Computed values

[HSE06 hybrid DFT] Mg2Pb3S5 [R-3m]: calculated band-gap energy = 0.74 eV
[HSE06 hybrid DFT] HfTi3Rh4As4 [P-43m]: calculated band-gap energy = 1.60 eV